Calculated properties

DFT (LDA) predicts that Li3CeBi2 (P-3m1) (-1.5% biaxial strain in the (10-10) plane) has a magnetic moment per atom of 0.2 μB per atom.

r²SCAN+SOC predicts that orthorhombic FeIr5 (Cmmm) has an electronic density of states near the Fermi level (within about 0.4 eV) of 0.918 states/eV per atom, a highest spin moment of any atom of 3.187 μB and a largest absolute orbital contribution to an atom's magnetic moment of 0.083 μB.

BEEF-vdW predicts that K3P (P63/mmc) has a volume of 37 A^3/atom.

hybrid DFT (HSE06) predicts that CsAcTeSe (R3m) (+1% uniaxial strain along [11-20]) has a theoretical E_g^dir of 3.078 eV.